Computed values

We ran r2SCAN+U on tetragonal CoNb2O6 (cobalt niobate) [P4_2/mnm] and found that its D_calc is 5.48 g/cm³ and its energy relative to the most stable decomposition products is 24 meV per atom. When CoNb2O6 (Pbcn) is measured, the density is 5.56 g/cm³.

When cubic RbIr2O6 [Fd-3m] is calculated with DFT (PBE), the D_calc is 7.14 g/cm³, the cohesive energy per atom is 4.73 eV atom⁻¹ and the N(EF) is 0.81 per eV per atom.